With r2SCAN+rVV10, we obtain for an intact Al–O bond close to the Al2O3/Ge(001) interface (0.9 Å into the amorphous Al2O3 from interface 1, the upper (001) face of Ge against Al2O3, total charge 0, reaction: Al-O + HF → Al-F + H-O) (remark: one path at one site in one model; the end is hardly a minimum; not checked against measurements) an EFS − EIS of 0.97 eV.
Calculations on a near-interface Si dangling bond with three Si back-bonds at HfO2/Si(001) (0.7 Å into the Si from interface 2, the lower (001) face of Si against HfO2, total charge 0, reaction: Si-Cl + H2O → Si-OH + HCl) with DFT (r2SCAN) (remark: one path at one site in one model; an end point may not be fully relaxed; the path dips below its end; not checked against measurements) yield an EFS − EIS of -0.40 eV.